DFT results

Calculations on P on Si's site next to Ti on Si's site in β-Si3N4 [P63/m] (charge -2, spin 1/2, about C1 symmetry, nucleus: Si with 4 N at 1.67 to 1.75 Å, 3.1 Å from the atom with the most spin) with DD-PBE0 on HSE06 geometries yield a Voronoi spin population of the atom of 0.004 electrons.
Calculations on In-for-W substitution in amorphous Ru46W28N26 (mean across local environments, one per site) with r2SCAN (remark: not checked against measurements; a learned potential made the glass; only 1 site gave a value; sites were chosen for an easy hop of the host's atom) yield a binding energy with an adjacent tungsten vacancy, positive when binding is favorable of -0.56 eV and a ΔQ relative to W self-diffusion (ΔE_m − E_b, vacancy mechanism, E_b > 0 for attraction) of 0.41 eV.
With optB88-vdW on rev-vdW-DF2 geometries, we obtain for an ordered monolayer of the thiol C12H10S (R-SH → RS* + ½ H2, R = biphenyl-4-yl) on clean tantalum (110) surface (areal density 3.72 nm⁻², 2-molecule supercell) (remark: this kind of calculation missed its lab check; such changes were mostly too negative; noisy by about 0.05 eV; a packing with broken molecules is lower, so the layer may not last) a work function difference (coated minus uncoated) of -1.66 eV.
With r2SCAN, we obtain for an O atom (bonded to 3 Ga; 3.74 Å from the defect) at interstitial H (charge +1; as a hydroxyl; nearest metals Ga at 2.3 Å, Ga at 2.4 Å, Ga at 2.7 Å, Ga at 2.9 Å and Ga at 3.1 Å) in amorphous Ga-Zn oxide (Ga:Zn = 5:1) (remark: not checked against measurements; a learned potential made the glass; without the cell's charged background, about 0.2 eV higher per unit of positive charge; with the core hole its sign may differ) an initial-state O 1s core-level binding energy shift relative to the O average in the defect-free film of 0.53 eV and an O 1s binding energy shift without final-state effects, relative to the same atom in the absence of the defect of 0.07 eV.
With rev-vdW-DF2, we obtain for the reaction NiCl* + H* → Ni* + HCl* on Ni/Si-terminated NiSi(010) (axes b < a < c) (remark: the surface itself rearranges) a Ni–Cl distance in the transition state, breaking bond of 3.88 angstrom, a chlorine-hydrogen distance in the activated complex (bond being formed) of 1.56 angstrom, a magnitude of the TS imaginary frequency with the slab atoms held fixed of 274 cm^-1, a net Bader charge on the adsorbate in the activated complex of -0.63 e and a ZPE correction to E_a,fwd of -0.11 eV.
With PBEsol on HSE06 geometries, we obtain for the Pd(Al) defect in wurtzite AlN (charge 0, spin 3/2, about C3v symmetry, nucleus: N with 4 Al at 1.89 to 1.91 Å, 3.07 Å from the atom with the most spin) a ¹⁴N Fermi contact hyperfine constant of 1.56 MHz, an axial part b of the ¹⁴N hyperfine interaction (A∥ = a_iso + 2b) of 0.43 MHz, a ¹⁴N quadrupole coupling constant e²qQ/h of 0.08 MHz and a Voronoi spin population of the atom of 0.030 electrons.
With rev-vdW-DF2, we obtain for surface-bound Al(C2H5)F2 on aluminum-terminated Ni2Al3(10-11) a shortest bond between an Al atom of the adsorbate and an Al atom of the surface of 2.54 angstrom, a shortest F-Al distance (adsorbate F, surface Al) of 1.87 angstrom, an aluminum–carbon bond length in the adsorbate of 1.96 angstrom, an intra-adsorbate C–C bond length of 1.54 angstrom and an aluminum–fluorine bond length in the adsorbate of 1.88 angstrom.
With r2SCAN, we obtain for a Ga atom (bonded to 5 O; 3.02 Å from the defect) at interstitial H (charge -1; as H on metal; nearest metals Ga at 1.7 Å, In at 1.9 Å, Ga at 2.8 Å, Ga at 3.0 Å and Ga at 3.0 Å) in amorphous oxide with a metal composition of In:Ga:Zn = 2:3:1 (remark: not checked against measurements; a learned potential made the glass; usually not the lowest form at this charge; without the cell's charged background, about 0.2 eV higher per unit of positive charge; with the core hole its sign may differ) an initial-state Ga 1s core-level binding energy shift relative to the Ga average in the defect-free film of 0.20 eV and a Ga 1s binding energy shift without final-state effects, relative to the same atom in the absence of the defect of -0.06 eV.
Calculations on a N(As)-Se(As) pair in zinc-blende GaAs [F-43m] (charge +1, Cs symmetry, local vibrational mode: the highest of 3) with r2SCAN yield a harmonic wavenumber of 478 cm^-1, an ω_harm (64-site cell, 1 k-point) of 470 cm^-1 and a harmonic LVM frequency (defect nitrogen as ¹⁵N instead of ¹⁴N) of 463 cm^-1.
Calculations on a N(O)-H(i) pair in bixbyite In2O3 [Ia-3] (total spin moment of 1 μB in the +1 charge state and 0 μB in the 0 charge state, with a metastable structure in the +1 charge state) with HSE06 (remark: one charge is never the lowest (negative U)) yield a mass-weighted lattice relaxation ΔQ between the +1 and 0 charge states of 2.37 amu^½ Å and a maximum displacement of any atom between the q = +1 and q = 0 geometries of 0.15 angstrom.
With RPBE//r2SCAN+rVV10, we obtain for the reaction O(surface) + 1/2 S2(g) → S(surface) + 1/2 O2(g) on initially bare rutile GeO2(110), after replacing 3.7 O per nm² by S (cell area 1.07 nm²) (remark: not checked against measurements; a rebuilt layer, which a real surface needn't reach; sensitive to the slab's thickness) an average reaction energy from zero to this coverage of 1.63 eV.
Calculations on a Ga atom (with a share of the trapped electrons; neighbours O at 1.85, 1.89 and 1.92 Å; nearest metal Ga at 2.41 Å; 5.18 Å from the defect) at interstitial H (charge -1; as a hydroxyl; nearest metals Ga at 2.4 Å, Ga at 2.6 Å, Ga at 2.8 Å, Ga at 2.8 Å and Ga at 2.9 Å) in amorphous Ga2O3 with r2SCAN (remark: a learned potential made the glass; metals trap two of the electrons) yield a defect-induced increase in the s-electron population of the atom's sphere of 0.09.
Calculations on the Hg(Al) defect in alpha-Al2O3 (spin magnetic moments of 0 and 1 μB in charge states -1 and -2, respectively) with HSE06 (remark: such values missed their lab check) yield a PL band width W(0 K) for hole capture by the -2 state of 0.68 eV.
Calculations on borosilicate glass with four B for every 15 Si, containing one interstitial La atom (q = +1, E_F = E_g/2 above the VBM, average of the lowest-energy sites of all cells) with PBEsol on r2SCAN geometries (remark: not checked against measurements; the glass is a bond-switching model) yield a solution energy relative to bulk La of -1.04 eV and a solution energy relative to a free lanthanum atom of -5.79 eV.
With r2SCAN+rVV10, we obtain for F-substituted anatase TiO2(001), with 7.0 O/nm² of the initially bare surface replaced by 2 F per O (cell area 1.28 nm²) (remark: from a provisional projection; the starting surface has a lower form) a mean F-Ti ICOHP for added F bonded to 1 Ti of -6.67 eV and an ICOBI-derived mean bond order of F–Ti bonds formed by added F having 1 Ti in the first coordination shell of 1.00.
With harmonic transition-state theory on r2SCAN+rVV10//rev-vdW-DF2, we obtain for Al(CH3CH(CH2)CH3)2(EtCp)* → Al(CH3CH(CH2)CH3)2* + (EtCp)* over RuAl(110), Al/Ru termination (remark: the same calculation in rev-vdW-DF2 missed its lab check on barriers; the slab's lower magnetic state isn't used) a log10 of the reverse rate coefficient in s⁻¹ per surface site at 300 °C, for unit coverages of the reacting species of 6.3 and a log10 of the reaction probability per gas-surface collision at 300 °C of 0.0.
Calculations on an O atom (bonded to 3 In and 1 Ga; 3.23 Å from the defect) at an O vacancy holding one H (charge +1; as H on metal; the missing O was bonded to 2 In and 2 Ga; nearest metals Ga at 1.6 Å, In at 2.2 Å, In at 2.3 Å, Ga at 2.6 Å and Ga at 3.6 Å) in amorphous In-Ga mixed oxide with a molar In-to-Ga ratio of 1:1 with HSE06 on r2SCAN geometries (remark: such values missed their lab check; a learned potential made the glass) yield a ¹⁷O C_Q of -2.69 MHz.
With ωB97M-V//ωB97X-D3(BJ), we obtain for the pre-reaction complex of the gas-phase protolysis BCl3 + CH3CH2OH → BCl2OCH2CH3 + HCl (singlet state) (remark: not checked against measurements) a H − H(separated reactants) at 298 K of -57.0 kJ mol⁻¹.
Calculations on an O atom (bonded to 2 In and 2 Ga; 3.40 Å from the defect) at interstitial H (charge -1; as a hydroxyl; nearest metals Ga at 2.7 Å, Ga at 2.7 Å, In at 2.8 Å, In at 2.8 Å and Ga at 3.2 Å) in amorphous In-Ga mixed oxide with a molar In-to-Ga ratio of 3:1 with LAK on r2SCAN geometries (remark: such values missed their lab check; a learned potential made the glass; metals trap two of the electrons, and in HSE06 such forms are almost never as stable as charge +1; includes a lasting rearrangement of the glass) yield a ¹⁷O C_Q of -2.95 MHz.
Calculations on a Nb(Zr)-Y(Zr) pair in monoclinic ZrO2 (lowest-energy structure taken separately for each charge) with HSE06 (remark: not checked against measurements) yield a hydrostatic strain-induced shift in formation energy for charge state q = 0 at ΔV/V = -1.5% of 40 meV, a hydrostatic strain-induced shift in formation energy for charge state q = 0 at ΔV/V = +1.5% of -48 meV, a ΔE_form (-2% biaxial strain, (001) plane, q = 0) of 33 meV, a ΔE_form (+2% biaxial strain, (001) plane, q = 0) of -65 meV, a ΔE_f (q = 0) at -1% strain under uniaxial stress along [100] of 10 meV and a ΔE_f (q = 0) at +1% strain under uniaxial stress along [100] of -12 meV.
Calculations on a Sr(Hf)-V(O) pair in monoclinic HfO2 (O site, CN = 3 (Hf), d_avg = 2.08 Å, M = 0 μB (q = +2), 1 μB (q = +1), metastable at q = +1) with HISS (remark: one charge is never the lowest (negative U); the host also self-traps holes; such values missed their lab check) yield a PL band width W(0 K) for hole capture by the +1 state of 0.54 eV.
With r2SCAN+rVV10, we obtain for a 4-atom Co cluster on bare wurtzite ZnO(10-10) (lowest flat-lying form) (remark: the flat form isn't level) a smallest Co-Co separation within the cluster of 2.23 angstrom, a shortest bond length to surface O of 1.90 angstrom, a cluster net charge from Bader analysis of 1.06 e, a net spin magnetisation of the cluster by Hirshfeld partitioning of 9.4 Bohr magnetons and an adhesion energy from a single-point free-cluster reference at the supported geometry (positive if bound) of 6.36 eV.
Calculations on an O vacancy in the near-interface region of SiO2 on polar-face Al0.25Ga0.75N (amorphous SiO2 on Al0.25Ga0.75N(0001) (metal polarity), interface 1, 5.6 Å into the SiO2, Si coordination 2) with HISS (remark: one site in one model; not converged with the cell's size; the same calculation in HSE06 missed its lab check) yield a spacing of the (q/q−1) and (q+1/q) charge transition levels, U_eff = ε(q/q−1) − ε(q+1/q), at q = +1 of -0.04 eV.
Calculations on a shorted capacitor of polar (Pca21) HfO2 (001) between N-ended ZrN(111) electrodes (8 cation planes thick, rock-salt ZrN strained to fit the film, abrupt single-domain model, polarization counted from cubic fluorite) with HSE06 band edges on the r2SCAN+rVV10 line-up (remark: this method missed its lab check; the electrode is strained by up to 6.9%; an electrode reconstructed) yield an E_F − E_V at the interface that the polarisation points towards of 1.79 eV.
With r2SCAN, we obtain for N replacing O, plus added H, near the interface of an amorphous Al2O3 layer on amorphous InGaZnO4 (2.5 Å into the a-InGaZnO4 from interface 1) (remark: one site in one model; the glass itself may hold the carrier; the passivant doesn't stay bonded at the defect; includes a wider rearrangement of the stack; an unsure charge correction; the same calculation in HSE06 missed its lab check) a (+6/0) charge transition level above the VBM of amorphous InGaZnO4 of 1.06 eV.
With HSE06-D3(BJ) on r2SCAN+rVV10 geometries, we obtain for an AbbA CbA ZrSSe/GaSe bilayer, ZrSSe on top with its S plane facing GaSe, then Zr, then Se (atomic planes listed from the bottom, A/B/C for anions, layers strained to share one in-plane unit cell) (remark: not checked against measurements) a dipole potential step (upper vacuum relative to lower vacuum) of -65.5 mV.
With PBEsol, we obtain for Mo diffusion along the coincidence interface of Ru(0001) with Ta-terminated WC-type TaN(0001) (matched at 16:13 surface cells, rotated by 13.9°, TaN strained by 2.2% and 2.2%) (remark: the same calculation in r2SCAN missed its lab check; an idealized interface; metastable, as the host can rebuild around the defect) a segregation energy relative to the most stable site in bulk Ru (negative = favourable) of -0.12 eV.
Calculations on one triplet O2 molecule in amorphous Na2Si2O5 (at one cell's bottleneck, in a ring of 3 Na, 3 Si and 6 O atoms, centred 1.8 Å from the nearest atom of the undisturbed glass, closest contact O to Na 2.35 Å) with transition-state theory on r2SCAN+rVV10 (remark: not checked against measurements; a learned potential made the glass; bonds of the glass change; the search can miss sites where the gas takes an electron or reacts; one of the path's saddles is unconfirmed, so the barrier may be too low; uncertain by an order of magnitude or more; a real film may be far more permeable) yield a decimal logarithm of the permeability P (mol m⁻¹ s⁻¹ Pa⁻¹) of that simulation cell in the dilute-gas limit at 25 °C of -27.9, a decimal logarithm of the permeability P (mol m⁻¹ s⁻¹ Pa⁻¹) of that simulation cell in the dilute-gas limit at 200 °C of -23.2 and a decimal logarithm of the permeability P (mol m⁻¹ s⁻¹ Pa⁻¹) of that simulation cell in the dilute-gas limit at 400 °C of -20.7.
Calculations on perovskite SrZrO3 with 1 La_Sr and 1 Na_Sr substitutions in 8 formula units (most stable configuration found, stress-free, Pm symmetry, pseudocubic setting (a ≤ b ≤ c)) with LDA (remark: not checked against measurements; includes local shifts around the defects) yield an average polar shift of Zr in the a direction of 0.000 angstrom, an average Zr polar off-centering along b of 0.012 angstrom and an average polar shift of Zr in the c direction of 0.029 angstrom.
With B3LYP-D4/C-PCM, we obtain for the aqueous cleavage of the Al-N bond of AlCl2(H2O)-NHAl(OH)2(H2O) (a cluster model of AlN) by H2O2 (keeping its O-O bond) (3 further explicit waters, etchant at 1 mol/L, a path on which the metal first binds the new group) (remark: this method missed its lab check; the metal has fewer neighbors than in many solids, so may react far more easily than its film; the metal may hold too few waters; ωB97M-V's barriers on metals are below measured ones; forms with a further bridge, which can be much lower, were left out) a ΔG(lower → upper point) at T = 25 °C using the barrier-determining pair from ωB97M-V of 71.4 kJ mol⁻¹.
With HSE06, we obtain for H_i in the interface region of HfO2 on In-terminated InAs(001) (7.1 Å into the InAs from interface 2, the lower cation-terminated (001) face of InAs against HfO2, bonded to 1 As at charge +1, bonded to 1 In at charge -1) (remark: one site in one model; its depth differs with its charge) a net spin moment of the cell at charge -1 of 0.00 Bohr magnetons, a minimum bond length at the H atom (H–In bond), charge state -1 of 1.894 angstrom and an IAO partial charge on H (charge state -1) of -0.23 e.
With r2SCAN + Kubo-Greenwood on PBEsol geometries, we obtain for Co randomly substituted for Ru in Ru [P63/mmc] (concentration of 12.0 per 100 lattice sites, magnetic moments initialized parallel, no lattice vibrations, isotropic average, spin-up and spin-down channels conducting in parallel) (remark: spin mixing could raise it; functionals differ widely on it; this functional tends to overestimate metals' moments) a residual electrical resistivity of 4.2 micro-ohm cm and a ratio of residual resistivity ρ_0 to defect content of 0.35 μΩ cm per % of sites.